Calculated properties

* beta-Si3N4 [P63/m], N on Si's site, charge +2, Cs symmetry: PBEsol at r2SCAN's lattice average distance between the defect N atom and 3 neighboring N atoms 1.359 Å